Computed values

Within PBEsol (partly with r2SCAN force constants) + T-matrix and Boltzmann transport, Si_N in wurtzite GaN (P63mc) (1 × 10²⁰ cm⁻³ neutral defects, each with 1 unpaired spin) (remark: the same calculation in r2SCAN missed its lab check; leaves out scattering by the defect's spin or reorientation; the change in the bonds probably reaches beyond the atoms calculated; from a small supercell, whose images affect the defect strongly) is found to have a mode-averaged phonon scattering rate at 1 THz due solely to defect-induced mass disorder of 0.0019 ns⁻¹, a mode-averaged phonon scattering rate at 1.5 THz due solely to defect-induced mass disorder of 0.0098 ns⁻¹, a mode-averaged phonon scattering rate at 2 THz due solely to defect-induced mass disorder of 0.031 ns⁻¹, a mode-averaged phonon scattering rate at 3 THz due solely to defect-induced mass disorder of 0.17 ns⁻¹, a mode-averaged phonon scattering rate at 4 THz due solely to defect-induced mass disorder of 0.78 ns⁻¹ and a mode-averaged phonon scattering rate at 6 THz due solely to defect-induced mass disorder of 0.77 ns⁻¹.

Migration of the Ca interstitial in theta-Al2O3 (C2/m) (path: the lowest for long-range travel along one line, charge +2) was studied in r2SCAN (remark: not checked against measurements), where its lowest principal value of the migration dipole tensor, P_saddle − ⟨P_ground⟩ with the ground state averaged over its orientations (positive when it dilates the lattice) equals -12.5 eV, its intermediate principal value of the saddle-point elastic dipole tensor relative to the orientation-averaged ground state (positive = expansive) equals 1.1 eV and its max. principal value of the migration dipole tensor, transition state minus orientational average of the ground state (> 0 for expansion) equals 19.8 eV.

A C atom (bonded to 3 H and Si; one of 3 alike) of intact adsorbed SiMe3Cl on pristine β-Ga2O3(010) (adsorbed at an areal density of 0.73/nm²) was studied in HSE06 ΔSCF on r2SCAN+rVV10 geometries (remark: its lab check passed, but had no case like this; the surface is metastable, as it has a lower form; at best metastable, as a reacted form is lower), where its C 1s core ionization energy (relative to the vacuum level of the surface with no adsorbate, calibrated using one experimental peak) equals 290.87 eV.

C on O's site in rutile SnO2 (P42/mnm) (charge -1, 1 unpaired electron, no free-carrier scattering, averaged over directions) was studied in r2SCAN + T-matrix and Boltzmann transport (remark: this method missed its lab check on dopants that give free carriers; the defect's scattering is probably a little low; leaves out scattering by the defect's spin or reorientation), where its κ_ph (T = 300 K, n_def = 1 × 10¹⁷ cm⁻³) equals 47.1 W/(m·K), its lattice thermal conductivity κ_L (300 K, 1e18 defects/cm³) equals 47.1 W/(m·K), its κ_ph (T = 300 K, n_def = 1 × 10¹⁹ cm⁻³) equals 46.6 W/(m·K), its lattice thermal conductivity (LTC) with 1 × 10^20 defects/cm^3 at T = 300 K equals 42.6 W/(m·K) and its lattice thermal conductivity at 300 K for a defect concentration of 1 × 10²¹ cm⁻³ equals 27.5 W/(m·K).

holmium-doped ZrO2, monoclinic P21/c polymorph, 6.25% cation-site substitution, 1.56% of O sites vacant as compensation (cell and ions relaxed to zero stress, single Zr30Ho2O63 SQS cell) was studied in r2SCAN+rVV10, where its average Bader charge per Ho atom equals 2.20 e, its average Bader charge per Zr atom equals 2.68 e and its average Bader charge per O atom equals -1.34 e.

The (H_i + Y_Zr) complex in HfZrO4 (Pc) (polar orthorhombic phase, Hf and Zr in alternate (001) planes, charge +1, spin 1/2, about C1 symmetry, nucleus: O with 2 Hf at 2.08 to 2.13 Å, 1 Zr at 2.21 Å and 1 Y at 3.02 Å, 2.72 Å from the atom with the most spin) was studied in r2SCAN on HSE06 geometries (remark: a lower, rearranged state exists), where its ¹⁷O nuclear quadrupole coupling e²Qq/h equals 0.73 MHz and its N↑ − N↓ in the atom's Voronoi cell equals 0.064 electrons.

Within LAK on r2SCAN geometries, a Ga atom (bonded to 4 O; 2.43 Å from the defect) at an O vacancy holding two H (charge +2; as one H on metal and a hydroxyl; the missing O was bonded to 1 In, 1 Ga and 1 Zn; nearest metals Ga at 2.0 Å, In at 2.2 Å, Zn at 2.2 Å, Ga at 3.2 Å and Ga at 3.8 Å) in amorphous In-Ga-Zn-O (In:Ga:Zn = 1:4:1) (remark: such values missed their lab check; a learned potential made the glass; the sign means little, as η is near 1) is found to have a quadrupole interaction constant C_Q of the ⁷¹Ga nucleus of -21.9 MHz.

the transition state of the gas-phase abstraction Cu(iPr-amd) + O → Cu(CH3CH(CH3)NC(CH2)NCH(CH3)CH3) + OH (triplet path; iPr-amd: N,N'-diisopropylacetamidinate) was studied in ωB97X-D3(BJ), where its modulus of the imaginary frequency ω‡ equals 2049 cm^-1, its length of the additional Cu-O bond between the two reactants equals 1.82 angstrom, its Mayer bond order of the additional Cu–O bond between the two reactants equals 0.89, its net Hirshfeld charge on the first reactant moiety equals 0.43 e and its spin density summed over the first reactant's atoms equals 1.36.